First-principles data

With PBEsol ΔSCF on HSE06 geometries, we obtain for an O atom (bonded to 3 Al at 1.80 to 1.82 Å; 2.4 Å from the defect's centre; 3.9 Å into the amorphous Al2O3 from the other interface) at an O vacancy (charge 0; 5.1 Å into the amorphous Al2O3 from the interface) in a stack of a-HfO₂ on a-Al₂O₃ (remark: atoms' shifts narrowly missed their lab check; one small model of the interface) an O 1s core-level shift with respect to the mean binding energy in the interior of a-Al₂O₃ without the defect of 0.01 eV, an O 1s initial-state shift with respect to the average binding energy in the interior of the amorphous Al₂O₃ without the defect of 0.01 eV and a final-state contribution to the O 1s core-level shift relative to the mean line inside defect-free amorphous Al₂O₃ of 0.00 eV.
With PBEsol, we obtain for polar o-ZrO₂ co-doped on the cation sublattice with Y (6.25%) and W (3.12%) (stress-free, one quasi-random Zr29Y2WO64 cell, uniform polarization reversal with the polar and spacer layers swapping roles) (remark: not checked against measurements) a polarization switching barrier of 31.9 meV per formula unit, an energy of the switched state referenced to the as-built state, dopants staying on the same sites of 0.4 meV per formula unit and a c-axis spontaneous polarization, half the polarization change on switching of 53.4 μC cm⁻².
With r²SCAN on r²SCAN+rVV10 geometries, we obtain for a surface Zn atom (bonded to 3 O, and to O of the adsorbate; 1.4 Å below the adsorbate-free surface's top heavy atom) beside the adsorbed product of the step O-InEt2* + H2O → O-InEt(OH)* + C2H6 (earlier: InEt3 binds at O-H and loses Et as C2H6) on hydroxylated wurtzite ZnO(0001) (5.6 bridging OH/nm²) (coverage 0.92 per nm²) (remark: the slab has an unscreened polarization field; the product may have lower forms) a ground-state q_Bader(Zn) of 1.28 e and a Zn Bader charge (core-hole state, incl. hole charge) of 1.88 e.
Calculations on the reaction Al(CH3)2* → Al(CH3)* + CH3* on Al-terminated D023-ZrAl3(110) with r²SCAN+rVV10//rev-vdW-DF2 (remark: this method puts whole depositions too far uphill) yield a ΔE_rxn (species adsorbed separately) of -0.11 eV.
Calculations on one iridium atom adsorbed on a 1T-phase HfSe₂ monolayer with r²SCAN+rVV10 (remark: this method missed its lab check on barriers; may depend on the cell and k-mesh) yield a lowest-barrier direction's hop activation energy of 0.414 eV.
Calculations on Ba replacing C in 4H-carborundum (4H polytype, hexagonal (h) C site, charge +2, 2 unpaired electrons, no free-carrier scattering, 1e20 defects/cm³, averaged over directions) with PBEsol (partly with r²SCAN force constants) + T-matrix and Boltzmann transport (remark: the same calculation in r2SCAN missed its lab check on dopants that give free carriers; the defect's scattering is probably a little low; leaves out scattering by the defect's spin or reorientation; from a small supercell, whose images affect the defect strongly; sensitive to a small gap between the defect's levels) yield a lattice thermal conductivity κL at 300 K for a boundary mean free path of 20 nm of 21.9 W/m·K, a lattice thermal conductivity κL at 300 K for a boundary mean free path of 100 nm of 44.1 W/m·K and a lattice thermal conductivity κL at 300 K for a boundary mean free path of 1000 nm of 70.5 W/m·K.
With G0W0@ωB97X-D3(BJ)//ωB97X-D3(BJ), we obtain for gaseous AsH2(OSiMe3) (name: (trimethylsiloxy)arsine) an ionization energy of occupied level 7, counted from the highest, degenerate levels grouped of 13.5 eV, an ionization energy of occupied level 8, counted from the highest, degenerate levels grouped of 14.0 eV, an ionization energy of occupied level 9, counted from the highest, degenerate levels grouped of 14.3 eV, an ionization energy of occupied level 10, counted from the highest, degenerate levels grouped of 14.7 eV and an ionization energy of occupied level 11, counted from the highest, degenerate levels grouped of 16.4 eV.
Calculations on gaseous Rh(NH3) (name: amminerhodium) with ωB97M-V//ωB97X-D3(BJ) yield a weight of Rh-centered 5s orbitals in the fragmented anion's excess-electron orbital of 97 % and an RMS orbital radius r_rms of the additional electron in the fragmented negative ion of 2.5 Å.
Calculations on AlCl₃ on θ-CuAl₂(001), Al-terminated, precovered with hfac at 2.2 nm⁻² (1.83 nm² cell, hfac: hexafluoroacetylacetonate) with optB88-vdW//rev-vdW-DF2 (remark: the same calculation in rev-vdW-DF2 missed its lab check on clean surfaces; the layer rearranges into a lower form than its reference; the search may have missed a lower arrangement of the layer) yield an adsorption energy, with more negative values meaning stronger binding of -1.38 eV.
Calculations on substitutional In complexed with substitutional S in c-elemental silicon (charge 0, spin 1/2, about C3v symmetry, nucleus: Si with 4 Si at 2.35 to 2.36 Å, 5.86 Å from the atom with the most spin, mean of 3 alike) with HSE06 (remark: probably depends on the cell's size) yield an integrated spin magnetization in the atom's Voronoi volume of 0.004 electrons, a l = 0 projected spin population in the atom's PAW sphere of 0.002 electrons and a site-projected net spin of p character (PAW sphere) of 0.001 electrons.
Calculations on C replacing O complexed with Sc replacing Hf in ordered Hf₀.₅Zr₀.₅O₂ (Pc, monoclinic) (polar orthorhombic phase, Hf and Zr in alternate (001) planes, charge +2, spin 1/2, on the O site with 1 Hf and 2 Zr at a mean 2.11 Å, about C1 symmetry, nucleus: Zr with 7 O at 2.09 to 2.26 Å, 3.21 Å from the atom with the most spin) with HSE06 (remark: the isotropic part is numerically unsure by about 3 MHz; the isotropic part lacks core polarization) yield a ⁹¹Zr principal hyperfine coupling constant of smallest magnitude of -14.2 MHz, a ⁹¹Zr principal hyperfine coupling constant of intermediate magnitude of -14.4 MHz and a ⁹¹Zr hyperfine interaction tensor eigenvalue of greatest magnitude of -20.5 MHz.
Calculations on free-standing TiO₂ in the rutile structure (P42/mnm, (110) slab, thickness = 6 cation layers) (2×1 cell, bare, doped with 1 N for O and 1 F for O per 38 Å² cell, dopants in the outermost cation layer) with r²SCAN+rVV10 (remark: not checked against measurements) yield a mean number of cations bound to N of 3, a mean nitrogen bond length ⟨d⟩ of 1.910 Å, an average Bader charge of N of -1.34 e, a mean number of cations bound to F of 2, a mean fluorine bond length ⟨d⟩ of 1.980 Å and an average Bader charge of F of -0.71 e.